DFT results

Q: What does DFT-LDA give for MnFeCo6Si8 (space group R3, no. 146) (remark: doubtful: it includes the strain energy of another functional's geometry)?
A: The energy of mixing from FeCo3Si4 and MnCo3Si4 in the R3 structure is 0.932 meV/atom.